Computed values

fluorite-type SiO2; GGA-PBEsol; energy relative to the P1 structure 1086 meV/atom